| formula | system | theory | remark | minimum stable charge q_min [e] |
|---|---|---|---|---|
| antimonselite (antimony selenide) | Cu_{i} | r2SCAN+rVV10 with HSE06 band edges | a lower state may be missing | -1 |
| rhombohedral barium titanate | Be_{Ba} | HSE06 hybrid DFT | - | 0.00 |